one In adatom on unsupported graphene with one missing C atom, under 2% biaxial tension
functional: RPBE on r²SCAN+rVV10 geometries
remark: the same calculation in r2SCAN+rVV10 missed its lab check
binding energy at the most stable site, relative to the free atom (positive = bound): 2.13 eV
ETS − E_free atom for penetration through the sheet: 1.22 eV
ΔE at the most stable site, relative to an adatom on the defect-free sheet: -1.57 eV
energy relative to an adatom on the pristine sheet at the transition state for passing through: 1.77 eV

single Re atom on freestanding 1T-HfS2 monolayer with one S vacancy in the top S layer
functional: HSE06+rVV10 on r²SCAN+rVV10 geometries
remark: the same calculation in r2SCAN+rVV10 missed its lab check
binding energy at the most stable site, relative to the free atom (positive = bound): 4.76 eV
ETS − E_free atom for penetration through the sheet: -2.55 eV
ΔE at the most stable site, relative to an adatom on the defect-free sheet: -1.20 eV
energy relative to an adatom on the pristine sheet at the transition state for passing through: 1.00 eV